Relaxed structures from a DFT study of Cr on Si's site at the C core of the Frank partial of vacancy type in SiC (P63mc)

They can include metastable forms and reference structures, such as a clean host or a free molecule. Learned potentials proposed many of the starting structures, and made any amorphous part.

The defect in the dipole's cell (C360CrSi359, charge +2), relaxed in r2SCAN:
720
Lattice="15.9459 -19.0004 0.0069 16.0182 19.0004 0.1043 0 0 12.3107" pbc="T T T"
C 15.934 -9.074 0.032
Si 19.471 -8.437 0.049
C 21.252 -8.999 0.052
C 14.193 -6.486 0.051
C 19.479 -6.548 0.071
Si 15.979 -5.931 0.068
Si 21.232 -5.87 0.074
C 16.026 -4.058 0.104
C 21.25 -4.002 0.094
C 10.699 -3.705 0.068
Si 17.789 -3.439 0.109
Si 12.536 -3.328 0.105
C 17.866 -1.565 0.148
Si 21.349 -0.917 0.149
C 9.021 2.86 0.104
Si 10.74 3.752 0.137
Si 21.249 3.99 0.145
Si 16.034 4.06 0.147
C 10.695 5.611 0.108
Si 7.123 5.745 0.063
C 21.277 5.849 0.106
C 16.011 5.933 0.12
Si 12.462 6.382 0.113
Si 17.772 6.573 0.113
C 7.129 7.651 0.063
C 12.469 8.26 0.093
C 17.768 8.465 0.09
Si 10.661 8.685 0.083
Si 15.992 9.082 0.09
C 10.662 10.569 0.064
C 12.649 -1.49 0.188
Si 16.125 -0.933 0.158
Si 10.931 -0.843 0.223
C 16.119 0.932 0.188
C 10.968 0.958 0.233
Si 14.382 1.555 0.196
Si 19.537 1.552 0.218
C 14.294 3.413 0.154
C 19.493 3.421 0.153
C 21.279 0.912 0.301
Cr 9.046 0.902 0.477
Si 6.35 0.25 1.297
C 25.269 0.454 1.345
C 7.992 -3.337 1.433
C 2.633 -2.899 1.449
Si 4.461 -2.312 1.431
C 4.506 -0.354 1.363
Si 0.797 0.327 1.43
C 16.789 -16.752 1.473
C 18.622 -14.201 1.523
C 13.235 -14.039 1.503
Si 15.033 -13.488 1.515
Si 20.408 -13.52 1.549
C 15.042 -11.57 1.544
C 9.731 -11.101 1.52
Si 13.286 -10.823 1.538
C 7.944 -8.389 1.505
Si 11.513 -8.149 1.541
C 6.161 -5.681 1.483
Si 7.966 -5.244 1.473
Si 24.212 -1.094 1.539
C 30.901 -0.304 1.54
Si 27.197 0.532 1.481
C 6.369 2.274 1.489
Si 2.669 2.88 1.475
C 20.403 -11.592 1.574
Si 18.607 -10.998 1.563
C 18.598 -9.098 1.582
C 13.264 -8.93 1.556
C 23.924 -8.748 1.6
Si 16.828 -8.458 1.577
Si 22.116 -8.309 1.596
C 16.842 -6.568 1.603
C 22.116 -6.44 1.61
C 11.516 -6.263 1.559
Si 18.607 -5.94 1.613
Si 13.336 -5.83 1.591
Si 23.86 -5.716 1.6
C 18.642 -4.065 1.641
C 13.389 -3.976 1.635
C 23.842 -3.891 1.598
Si 15.176 -3.417 1.647
Si 20.391 -3.409 1.641
Si 9.803 -3.023 1.611
Si 25.491 -2.983 1.592
C 29.11 -2.927 1.567
C 27.369 2.518 1.565
Si 29.192 3.027 1.578
Si 8.064 3.298 1.629
Si 23.878 3.798 1.578
C 8.038 5.211 1.611
C 23.934 5.643 1.59
Si 25.756 6.002 1.603
Si 9.784 6.1 1.638
Si 20.415 6.508 1.643
C 9.799 7.984 1.624
Si 7.983 8.373 1.603
C 15.123 8.426 1.632
C 20.418 8.39 1.622
Si 23.994 8.72 1.611
Si 13.33 8.947 1.628
Si 18.655 9.077 1.625
C 13.318 10.849 1.607
C 18.641 10.976 1.606
Si 11.51 11.302 1.601
Si 22.2 11.408 1.605
Si 16.858 11.635 1.604
C 11.493 13.226 1.589
C 16.842 13.559 1.584
Si 13.22 14.095 1.581
Si 18.64 14.172 1.58
Si 14.977 16.758 1.557
C 15.261 -1.55 1.691
C 20.486 -1.547 1.681
Si 13.534 -0.911 1.718
Si 18.724 -0.938 1.69
C 13.534 0.929 1.734
C 18.695 0.926 1.746
Si 16.955 1.565 1.724
C 11.674 3.323 1.69
C 16.896 3.44 1.69
C 22.094 3.357 1.689
Si 13.411 3.992 1.686
Si 18.642 4.057 1.687
C 13.371 5.843 1.657
C 18.641 5.931 1.656
Si 15.127 6.54 1.654
C 9.868 -1.162 1.79
Si 11.786 1.51 1.784
Si 22.165 1.514 1.877
C 8.67 -0.167 2.198
C 7.251 -0.626 2.67
Si 24.488 1.27 2.831
Si 7.152 -2.561 2.934
Si 3.563 0.308 2.935
C 14.046 -16.691 3.008
Si 15.878 -16.096 3.018
C 15.916 -14.173 3.05
Si 12.384 -13.299 3.046
Si 8.847 -7.856 3.045
C 8.831 -5.956 3.027
Si 5.302 -4.966 3.015
C 5.328 -3.027 2.981
C 1.723 -0.325 2.961
C 28.068 -0.268 3.042
C 3.593 2.236 3.006
Si 5.406 2.908 3.041
Si 17.714 -13.556 3.065
C 17.718 -11.638 3.095
C 12.383 -11.386 3.072
Si 15.942 -10.97 3.088
Si 21.265 -10.888 3.121
Si 10.638 -10.571 3.062
C 15.934 -9.074 3.109
C 21.252 -9 3.129
C 10.6 -8.679 3.073
Si 14.177 -8.366 3.101
Si 19.471 -8.438 3.127
Si 24.795 -8.043 3.14
C 14.192 -6.486 3.126
C 19.479 -6.549 3.149
C 24.796 -6.169 3.138
Si 15.979 -5.931 3.145
Si 10.657 -5.574 3.097
Si 26.514 -5.269 3.135
C 10.701 -3.7 3.145
Si 22.985 -3.322 3.136
C 26.485 -3.319 3.128
Si 28.165 -2.321 3.101
C 23.153 -1.426 3.109
Si 29.97 0.359 3.076
C 24.699 3.088 3.096
Si 26.549 3.323 3.114
C 5.389 4.866 3.08
C 26.602 5.244 3.137
Si 7.122 5.742 3.14
Si 23.075 6.327 3.141
C 7.13 7.649 3.138
C 23.077 8.201 3.148
C 10.662 10.569 3.141
C 21.302 10.843 3.147
C 15.973 10.984 3.147
Si 14.175 11.557 3.142
Si 19.534 11.581 3.144
C 14.146 13.499 3.123
C 19.521 13.499 3.124
Si 15.93 14.19 3.12
C 15.905 16.119 3.099
Si 17.729 16.75 3.09
Si 21.232 -5.87 3.152
C 16.025 -4.058 3.179
C 21.25 -4.002 3.171
Si 17.789 -3.439 3.185
Si 12.543 -3.334 3.18
C 17.865 -1.565 3.223
Si 16.123 -0.934 3.231
Si 21.349 -0.917 3.226
C 8.991 2.871 3.203
C 14.291 3.412 3.23
C 19.493 3.42 3.23
Si 10.737 3.755 3.224
Si 21.249 3.99 3.223
Si 16.032 4.059 3.224
C 10.692 5.609 3.187
C 21.277 5.849 3.184
C 16.01 5.932 3.197
Si 12.461 6.38 3.192
Si 17.771 6.572 3.191
C 12.469 8.259 3.171
C 17.768 8.464 3.168
Si 10.661 8.684 3.161
Si 21.321 8.953 3.158
Si 15.992 9.081 3.167
C 12.668 -1.505 3.254
Si 10.959 -0.862 3.305
C 16.113 0.931 3.257
Si 14.374 1.554 3.268
Si 19.537 1.552 3.294
C 11.022 0.922 3.356
C 21.279 0.912 3.378
Si 9.212 1.042 3.509
Si 6.321 0.218 4.337
C 4.481 -0.365 4.442
C 25.269 0.454 4.423
C 7.993 -3.332 4.502
C 2.623 -2.906 4.529
Si 4.447 -2.319 4.509
Si 0.793 0.326 4.51
C 16.787 -16.753 4.551
C 18.621 -14.201 4.6
C 13.235 -14.039 4.58
Si 15.033 -13.488 4.593
Si 20.408 -13.519 4.627
C 15.042 -11.57 4.622
C 9.731 -11.101 4.598
Si 18.607 -10.998 4.64
Si 13.286 -10.823 4.615
C 13.264 -8.93 4.633
C 7.944 -8.39 4.583
Si 11.513 -8.148 4.618
C 11.517 -6.263 4.635
C 6.161 -5.682 4.56
Si 7.967 -5.239 4.551
C 29.109 -2.928 4.645
Si 24.211 -1.094 4.617
C 30.899 -0.304 4.619
Si 27.197 0.532 4.559
C 6.349 2.277 4.565
C 27.369 2.518 4.642
Si 2.666 2.88 4.554
Si 14.975 16.757 4.635
C 20.403 -11.591 4.651
C 18.597 -9.098 4.659
C 23.923 -8.748 4.677
Si 16.828 -8.458 4.655
Si 22.115 -8.309 4.673
C 16.841 -6.568 4.68
C 22.115 -6.439 4.687
Si 18.606 -5.94 4.69
Si 13.337 -5.832 4.668
Si 23.86 -5.716 4.678
C 18.642 -4.065 4.717
C 13.393 -3.981 4.712
C 23.842 -3.891 4.675
Si 15.178 -3.418 4.724
Si 20.391 -3.409 4.718
Si 9.81 -3.016 4.691
Si 25.491 -2.983 4.67
Si 29.193 3.027 4.656
Si 8.035 3.314 4.715
Si 23.877 3.798 4.656
C 8.031 5.219 4.695
C 23.934 5.643 4.668
C 13.373 5.845 4.735
C 18.641 5.931 4.733
Si 25.755 6.001 4.681
Si 9.78 6.101 4.72
Si 15.127 6.54 4.732
Si 20.415 6.508 4.721
C 9.798 7.984 4.702
Si 7.982 8.373 4.681
C 15.123 8.427 4.71
C 20.417 8.389 4.701
Si 23.994 8.72 4.689
Si 13.33 8.947 4.706
Si 18.655 9.076 4.704
C 13.318 10.848 4.684
C 18.64 10.974 4.687
Si 11.509 11.302 4.678
Si 22.2 11.408 4.684
Si 16.857 11.633 4.683
C 11.493 13.226 4.667
C 16.838 13.556 4.663
Si 13.219 14.095 4.659
Si 18.635 14.168 4.658
C 15.268 -1.553 4.767
C 20.486 -1.547 4.758
Si 13.541 -0.914 4.792
Si 18.724 -0.938 4.766
C 13.56 0.928 4.819
C 18.694 0.926 4.82
Si 16.954 1.564 4.798
C 11.68 3.324 4.772
C 16.895 3.439 4.766
C 22.093 3.357 4.766
Si 13.412 3.995 4.766
Si 18.641 4.056 4.764
C 9.937 -1.179 4.877
Si 11.824 1.511 4.869
Si 22.164 1.514 4.954
C 8.761 -0.083 5.152
C 7.29 -0.567 5.701
Si 24.488 1.27 5.909
Si 7.176 -2.521 5.993
C 1.72 -0.325 6.041
Si 3.56 0.304 6.012
C 14.046 -16.691 6.086
Si 15.878 -16.096 6.097
C 15.916 -14.173 6.128
Si 17.714 -13.556 6.143
Si 12.384 -13.299 6.124
C 12.383 -11.386 6.15
Si 10.638 -10.571 6.14
Si 8.847 -7.854 6.122
C 8.832 -5.954 6.104
Si 5.31 -4.955 6.091
C 5.343 -3.008 6.055
C 28.068 -0.268 6.12
C 3.589 2.236 6.085
Si 5.403 2.909 6.112
C 17.718 -11.638 6.173
Si 15.942 -10.97 6.166
Si 21.264 -10.886 6.199
C 15.935 -9.074 6.187
C 21.251 -8.998 6.207
C 10.6 -8.679 6.15
Si 14.177 -8.367 6.179
Si 19.47 -8.437 6.204
Si 24.795 -8.043 6.218
C 14.193 -6.488 6.204
C 19.478 -6.548 6.226
C 24.796 -6.169 6.216
Si 15.979 -5.931 6.222
Si 21.231 -5.87 6.229
Si 10.66 -5.575 6.175
Si 26.514 -5.269 6.213
C 21.25 -4.002 6.249
C 10.706 -3.708 6.222
Si 22.985 -3.322 6.214
C 26.485 -3.319 6.206
Si 28.165 -2.321 6.179
C 23.152 -1.426 6.187
Si 29.971 0.359 6.155
C 24.699 3.088 6.174
Si 26.549 3.323 6.192
C 5.386 4.869 6.159
C 26.602 5.244 6.215
Si 7.118 5.75 6.22
Si 23.075 6.328 6.218
C 7.127 7.655 6.218
C 23.077 8.201 6.226
C 12.469 8.259 6.249
C 17.768 8.464 6.247
Si 10.661 8.685 6.239
Si 21.321 8.954 6.236
Si 15.992 9.081 6.245
C 10.662 10.57 6.219
C 21.303 10.844 6.225
C 15.973 10.984 6.225
Si 14.175 11.557 6.22
Si 19.537 11.584 6.221
C 14.145 13.499 6.201
C 19.526 13.505 6.201
Si 15.929 14.189 6.198
C 15.903 16.119 6.178
Si 17.727 16.749 6.17
C 16.027 -4.059 6.256
Si 17.791 -3.44 6.263
Si 12.547 -3.337 6.256
C 17.87 -1.566 6.3
C 12.688 -1.51 6.335
Si 16.13 -0.935 6.308
Si 21.348 -0.917 6.304
C 16.126 0.93 6.337
Si 14.392 1.553 6.347
C 8.992 2.866 6.273
C 14.296 3.412 6.308
C 19.493 3.42 6.307
Si 10.737 3.754 6.3
Si 21.248 3.99 6.3
Si 16.034 4.06 6.301
C 10.691 5.61 6.265
C 21.277 5.849 6.262
C 16.012 5.932 6.275
Si 12.461 6.381 6.269
Si 17.772 6.573 6.269
Si 10.981 -0.868 6.381
C 11.046 0.921 6.433
Si 19.535 1.551 6.371
C 21.277 0.912 6.455
Si 9.229 1.031 6.56
Si 6.353 0.238 7.396
C 4.5 -0.357 7.513
C 25.269 0.454 7.501
C 16.789 -16.753 7.631
C 6.165 -5.676 7.637
Si 7.969 -5.229 7.625
C 7.998 -3.318 7.574
C 2.63 -2.901 7.606
Si 4.457 -2.308 7.582
Si 0.798 0.326 7.59
Si 27.197 0.532 7.636
C 6.355 2.287 7.64
Si 2.668 2.879 7.632
C 18.621 -14.201 7.679
C 13.235 -14.039 7.658
Si 15.034 -13.488 7.671
Si 20.407 -13.518 7.705
C 15.042 -11.571 7.7
C 20.402 -11.59 7.73
C 9.731 -11.1 7.675
Si 18.607 -10.997 7.718
Si 13.286 -10.824 7.693
C 18.597 -9.097 7.737
C 13.265 -8.931 7.711
Si 16.828 -8.458 7.733
C 7.944 -8.388 7.661
Si 11.514 -8.15 7.695
C 11.519 -6.267 7.712
Si 13.339 -5.834 7.746
Si 25.491 -2.983 7.748
C 29.11 -2.927 7.724
Si 24.211 -1.094 7.694
C 30.901 -0.304 7.699
C 27.369 2.518 7.72
Si 29.193 3.027 7.734
Si 23.877 3.798 7.734
C 23.934 5.643 7.746
C 11.493 13.226 7.745
C 16.841 13.558 7.74
Si 13.22 14.095 7.737
Si 18.639 14.173 7.735
Si 14.977 16.758 7.714
C 23.923 -8.747 7.755
Si 22.115 -8.308 7.751
C 16.841 -6.568 7.759
C 22.115 -6.439 7.765
Si 18.606 -5.939 7.769
Si 23.86 -5.715 7.756
C 18.642 -4.065 7.796
C 13.397 -3.983 7.79
C 23.842 -3.891 7.753
Si 15.182 -3.419 7.801
Si 20.39 -3.409 7.796
Si 9.817 -3.014 7.763
C 15.279 -1.554 7.847
C 20.486 -1.547 7.837
Si 18.724 -0.939 7.846
Si 8.04 3.316 7.782
C 11.686 3.327 7.847
C 16.896 3.439 7.844
C 22.093 3.356 7.844
Si 13.417 3.997 7.842
Si 18.642 4.057 7.842
C 8.032 5.221 7.771
C 13.375 5.847 7.812
C 18.642 5.931 7.811
Si 25.755 6.002 7.758
Si 9.779 6.104 7.795
Si 15.129 6.541 7.81
Si 20.416 6.508 7.798
C 9.798 7.987 7.779
Si 7.981 8.375 7.759
C 15.124 8.428 7.788
C 20.418 8.39 7.779
Si 23.995 8.721 7.766
Si 13.331 8.947 7.784
Si 18.655 9.078 7.781
C 13.318 10.849 7.762
C 18.641 10.977 7.764
Si 11.509 11.303 7.756
Si 22.202 11.412 7.761
Si 16.858 11.635 7.76
C 9.948 -1.177 7.948
Si 13.556 -0.914 7.867
C 13.577 0.928 7.896
C 18.696 0.925 7.901
Si 11.845 1.516 7.936
Si 16.957 1.563 7.879
Si 22.163 1.513 8.032
C 8.772 -0.068 8.205
C 7.294 -0.549 8.783
Si 24.488 1.27 8.986
C 5.351 -3.002 9.131
Si 7.181 -2.511 9.066
C 1.737 -0.323 9.122
Si 3.588 0.309 9.088
C 14.046 -16.691 9.164
Si 15.879 -16.096 9.174
C 15.916 -14.173 9.206
Si 17.715 -13.555 9.221
Si 12.384 -13.299 9.202
C 12.383 -11.385 9.228
Si 15.942 -10.97 9.244
Si 10.637 -10.57 9.217
C 10.6 -8.678 9.228
Si 8.846 -7.852 9.199
C 8.832 -5.948 9.181
Si 10.662 -5.578 9.249
Si 5.313 -4.95 9.167
C 28.068 -0.268 9.198
Si 29.971 0.36 9.233
C 3.597 2.238 9.164
Si 5.41 2.915 9.185
C 5.388 4.871 9.237
Si 17.736 16.753 9.247
C 17.718 -11.637 9.25
Si 21.264 -10.886 9.277
C 15.934 -9.074 9.265
C 21.251 -8.998 9.285
Si 14.177 -8.366 9.258
Si 19.471 -8.437 9.282
Si 24.795 -8.042 9.295
C 14.192 -6.486 9.285
C 19.478 -6.548 9.304
C 24.796 -6.169 9.294
Si 15.979 -5.931 9.302
Si 21.231 -5.869 9.307
Si 26.514 -5.269 9.29
C 16.026 -4.058 9.338
C 21.25 -4.002 9.327
C 10.713 -3.712 9.294
Si 17.79 -3.44 9.342
Si 12.553 -3.339 9.332
Si 22.985 -3.322 9.291
C 26.486 -3.319 9.284
Si 28.165 -2.321 9.257
C 23.153 -1.426 9.264
C 9.002 2.876 9.343
C 24.699 3.088 9.252
Si 26.549 3.323 9.269
C 26.602 5.244 9.293
C 10.693 5.615 9.341
Si 7.119 5.749 9.297
C 21.277 5.849 9.339
Si 23.075 6.328 9.296
Si 12.463 6.383 9.346
Si 17.772 6.573 9.347
C 7.128 7.654 9.296
C 23.077 8.202 9.303
C 12.469 8.261 9.326
C 17.769 8.465 9.324
Si 10.661 8.686 9.316
Si 21.321 8.955 9.313
Si 15.993 9.083 9.323
C 10.662 10.57 9.297
C 21.304 10.847 9.302
C 15.974 10.986 9.303
Si 14.176 11.559 9.298
Si 19.538 11.586 9.299
C 14.147 13.501 9.279
C 19.53 13.508 9.278
Si 15.932 14.192 9.276
C 15.909 16.121 9.256
C 17.868 -1.566 9.382
C 12.7 -1.513 9.409
Si 11.003 -0.868 9.435
Si 16.127 -0.935 9.391
Si 21.348 -0.917 9.382
C 16.125 0.93 9.42
Si 14.391 1.554 9.429
C 14.297 3.413 9.386
C 19.493 3.42 9.386
Si 10.745 3.762 9.372
Si 21.248 3.99 9.378
Si 16.036 4.06 9.38
C 16.012 5.933 9.352
C 11.068 0.92 9.493
C 21.278 0.912 9.533
Si 19.537 1.552 9.45
Si 9.268 1.055 9.599
Si 6.397 0.275 10.486
C 4.539 -0.352 10.603
C 25.269 0.454 10.578
C 16.791 -16.752 10.708
C 13.235 -14.039 10.736
Si 15.033 -13.488 10.748
C 7.944 -8.388 10.737
C 6.167 -5.672 10.714
Si 7.97 -5.228 10.704
C 8.004 -3.309 10.656
C 2.64 -2.896 10.685
Si 4.472 -2.304 10.661
Si 0.801 0.327 10.665
Si 27.197 0.532 10.714
C 6.37 2.294 10.717
Si 2.67 2.88 10.708
C 18.622 -14.201 10.757
Si 20.409 -13.519 10.783
C 15.042 -11.57 10.777
C 20.403 -11.591 10.809
C 9.731 -11.1 10.753
Si 18.607 -10.998 10.796
Si 13.286 -10.823 10.771
C 18.597 -9.098 10.815
C 13.264 -8.93 10.789
C 23.923 -8.747 10.833
Si 16.828 -8.458 10.811
Si 22.115 -8.309 10.829
Si 11.513 -8.149 10.774
C 16.841 -6.568 10.837
C 22.115 -6.439 10.843
C 11.517 -6.264 10.792
Si 18.606 -5.94 10.847
Si 13.336 -5.83 10.827
Si 23.86 -5.715 10.833
C 23.842 -3.891 10.831
Si 9.827 -3.033 10.829
Si 25.491 -2.983 10.826
C 29.111 -2.927 10.801
Si 24.211 -1.094 10.772
C 30.903 -0.303 10.775
C 27.369 2.518 10.798
Si 29.192 3.027 10.811
Si 23.877 3.798 10.811
C 8.036 5.221 10.847
C 23.934 5.643 10.823
Si 25.755 6.002 10.836
Si 7.982 8.374 10.837
Si 23.995 8.721 10.844
C 13.318 10.849 10.84
C 18.642 10.979 10.842
Si 11.51 11.303 10.834
Si 22.203 11.413 10.838
Si 16.859 11.637 10.838
C 11.494 13.226 10.822
C 16.845 13.561 10.818
Si 13.22 14.096 10.814
Si 18.644 14.176 10.813
Si 14.978 16.759 10.791
C 18.642 -4.065 10.875
C 13.39 -3.976 10.874
Si 15.177 -3.417 10.882
Si 20.391 -3.409 10.874
C 15.265 -1.551 10.931
C 20.487 -1.547 10.915
Si 18.725 -0.938 10.925
Si 8.061 3.312 10.86
C 11.685 3.334 10.921
C 16.896 3.439 10.923
C 22.093 3.357 10.922
Si 13.418 3.998 10.919
Si 18.642 4.057 10.92
C 13.375 5.847 10.889
C 18.642 5.932 10.889
Si 9.782 6.104 10.874
Si 15.129 6.542 10.887
Si 20.416 6.508 10.876
C 9.799 7.987 10.857
C 15.124 8.428 10.865
C 20.418 8.39 10.855
Si 13.331 8.948 10.861
Si 18.656 9.079 10.859
C 9.963 -1.193 10.992
Si 13.539 -0.909 10.953
C 13.562 0.932 10.979
C 18.696 0.926 10.98
Si 11.825 1.524 11.008
Si 16.956 1.564 10.959
Si 22.164 1.514 11.11
C 8.851 -0.117 11.178
C 7.423 -0.495 11.901
Si 24.488 1.27 12.064
C 14.046 -16.691 12.241
Si 5.32 -4.948 12.247
C 5.368 -2.987 12.212
Si 7.213 -2.52 12.174
C 1.734 -0.322 12.195
Si 3.58 0.311 12.162
C 3.599 2.238 12.24
Si 15.879 -16.095 12.251
C 15.916 -14.172 12.283
Si 17.714 -13.555 12.298
Si 12.384 -13.299 12.279
C 17.718 -11.638 12.328
C 12.383 -11.385 12.305
Si 15.942 -10.97 12.322
Si 10.637 -10.571 12.295
C 10.599 -8.678 12.306
Si 14.177 -8.366 12.335
Si 8.846 -7.855 12.277
C 8.83 -5.953 12.259
Si 10.658 -5.577 12.331
Si 28.165 -2.321 12.334
C 23.153 -1.426 12.342
C 28.068 -0.268 12.275
Si 29.971 0.36 12.309
Si 5.413 2.909 12.263
C 24.699 3.089 12.329
Si 26.549 3.323 12.347
C 5.391 4.866 12.316
C 15.908 16.121 12.332
Si 17.735 16.753 12.323
Si 21.265 -10.887 12.355
Si 24.796 -8.043 12.373
C 24.796 -6.169 12.371
Si 26.514 -5.269 12.368
Si 22.985 -3.322 12.369
C 26.486 -3.319 12.361
C 26.602 5.244 12.37
Si 23.075 6.328 12.373
C 23.077 8.202 12.381
Si 21.321 8.954 12.39
C 21.304 10.845 12.378
C 15.974 10.986 12.38
Si 14.176 11.558 12.375
Si 19.54 11.587 12.376
C 14.147 13.501 12.356
C 19.534 13.513 12.357
Si 15.932 14.192 12.353
